DFT results

According to HSE06, O_i near the SiO<sub>2</sub>/4H-SiC(0001) and (000-1) interfaces (structure model 3) (5.6 Å into 4H-SiC from interface 1, Si face (0001) of 4H-SiC against SiO<sub>2</sub>, bonded to 1 C + 2 Si at charge +2 and to 4 Si at charge -2) (remark: one site in one model; its depth differs with its charge; this method missed its lab check; includes rebonding) has a vertical level above valence band of 4H-SiC (charge +1 to 0) of 2.07 eV, a relaxation energy after the vertical transition (charge +1 to 0) of 1.79 eV and a mass-weighted displacement ΔQ between the charge states (+1/0) of 8.3 amu^½ Å.